First-principles data

Q: What does LDA give for Zn₃CdAs₄O₁₄ in P1 (remark: doubtful: it includes the strain energy of another functional's geometry)?
A: The Zn₂As₂O₇–Cd₂As₂O₇ mixing energy (P-1 endmembers as reference) is -1.930 meV/atom.